First-principles data

Gd2O3 (Ia-3) | DFT (r2SCAN) | shear modulus: 58.7 GPa | Young's modulus: 155 GPa | Poisson ratio: 0.32 | density: 7.64 g/cm³ | hydrostatic bulk modulus: 141 GPa | universal anisotropy index: 0.12; vs experimental value: shear modulus = 55 GPa (cubic, 293 K), Young's modulus = 124 GPa (cubic), Poisson's ratio = 0.276 (cubic, 293 K), density = 7.41 g/cm³ (cubic), bulk modulus = 134 GPa (cubic C-type, pressure derivative fixed at 4)